Relaxed structures from a DFT study of Ta(CH3)3(NH2)Cl2 adsorbed on N-terminated ε-TaN(10-11)

They can include metastable forms and reference structures, such as a clean host or a free molecule. Learned potentials proposed many of the starting structures, and made any amorphous part.

A slab (C3Cl2H11N49Ta49), relaxed in rev-vdW-DF2 with the first 56 atoms held:
114
Lattice="10.7408 0 0 0 10.4199 0 0 0 27.5" pbc="T T F"
N 3.712 1.023 6
N 9.083 3.628 6
N 3.712 6.233 6
N 9.083 8.838 6
Ta 5.541 0 6.553
Ta 0.17 2.605 6.553
Ta 5.541 5.21 6.553
Ta 0.17 7.815 6.553
Ta 2.224 0 6.961
N 7.594 0.559 6.961
Ta 7.594 2.605 6.961
N 2.224 3.164 6.961
Ta 2.224 5.21 6.961
N 7.594 5.769 6.961
Ta 7.594 7.815 6.961
N 2.224 8.374 6.961
Ta 9.648 0 7.369
Ta 4.277 2.605 7.369
Ta 9.648 5.21 7.369
Ta 4.277 7.815 7.369
N 0.735 1.023 7.922
N 6.106 3.628 7.922
N 0.735 6.233 7.922
N 6.106 8.838 7.922
N 5.292 1.023 8.447
N 10.662 3.628 8.447
N 5.292 6.233 8.447
N 10.662 8.838 8.447
Ta 7.12 0 9
Ta 1.75 2.605 9
Ta 7.12 5.21 9
Ta 1.75 7.815 9
Ta 3.803 0 9.408
N 9.174 0.559 9.408
Ta 9.174 2.605 9.408
N 3.803 3.164 9.408
Ta 3.803 5.21 9.408
N 9.174 5.769 9.408
Ta 9.174 7.815 9.408
N 3.803 8.374 9.408
Ta 0.486 0 9.816
Ta 5.857 2.605 9.816
Ta 0.486 5.21 9.816
Ta 5.857 7.815 9.816
N 2.315 1.023 10.369
N 7.685 3.628 10.369
N 2.315 6.233 10.369
N 7.685 8.838 10.369
N 6.872 1.023 10.894
N 1.501 3.628 10.894
N 6.872 6.233 10.894
N 1.501 8.838 10.894
Ta 8.7 0 11.447
Ta 3.33 2.605 11.447
Ta 8.7 5.21 11.447
Ta 3.33 7.815 11.447
Ta 0.025 2.59 11.849
Ta 0.018 7.809 11.835
N 5.378 8.381 11.823
N 0.023 0.547 11.857
N 5.38 3.163 11.851
Ta 5.385 5.209 11.863
N 0.015 5.77 11.856
Ta 5.381 10.416 11.854
Ta 7.433 7.805 12.245
Ta 2.09 0.001 12.295
Ta 7.44 2.606 12.258
Ta 2.079 5.209 12.273
N 3.897 1.025 12.817
N 9.276 3.625 12.787
N 3.89 6.24 12.8
N 9.27 8.829 12.781
N 8.423 1.003 13.329
N 8.406 6.195 13.339
N 3.064 3.595 13.406
N 3.021 8.795 13.377
Ta 10.365 0.002 13.937
Ta 5.014 2.578 13.905
Ta 10.344 5.232 13.921
Ta 4.952 7.815 13.876
N 6.992 8.375 14.24
Ta 6.9 10.385 14.246
N 1.647 0.586 14.334
Ta 1.465 2.584 14.256
N 7.007 3.214 14.308
Ta 6.84 5.225 14.277
N 1.607 5.788 14.272
Ta 1.511 7.781 14.395
Ta 9.089 2.643 14.59
Ta 9.055 7.862 14.599
Ta 3.686 5.233 14.717
Ta 3.769 10.331 14.759
N 5.426 0.968 15.107
N 10.732 3.579 15.149
N 10.639 8.829 15.148
N 5.371 6.28 15.25
H 6.426 9.73 16.69
Ta 4.511 7.555 16.849
Cl 1.848 7.733 16.818
H 7.249 8.137 16.764
N 3.78 9.837 16.824
H 2.114 4.802 16.889
C 3.193 5.036 16.855
H 3.782 4.099 16.998
C 6.388 8.721 17.146
H 6.896 6.038 17.289
H 4.457 10.408 17.342
H 2.921 9.825 17.382
H 3.387 5.611 17.779
C 5.975 6.176 17.881
H 5.524 5.179 18.022
H 6.547 8.855 18.228
H 6.254 6.553 18.873
Cl 3.872 7.845 19.163
